Computed values

TiSnPtS6 (P3m1), +3.6% [1-100]/[11-20] shear strain
functional: r2SCAN+D3(BJ)
strain energy: 4.978 meV atom⁻¹
shear stress: 2.168 GPa

HfZr2S2Se4 (P3m1), (0001)-plane biaxial strain: +1.5%
functional: r2SCAN+D3(BJ)
strain energy: 5.049 meV atom⁻¹
average in-plane normal stress (+ tensile, − compressive): 2.147 GPa

cubic perovskite cesium calcium bromide, uniaxial strain ∥ [001]: +0.5%
functional: r2SCAN+D3(BJ)
strain energy: 0.101 meV atom⁻¹
uniaxial normal stress (compression negative): 0.249 GPa

Rb2TlI3 (Immm), (001)-plane biaxial strain: -1.5%
functional: PET-OMat-S (machine-learned potential)
strain energy: 1.277 meV atom⁻¹
average in-plane normal stress (+ tensile, − compressive): -0.280 GPa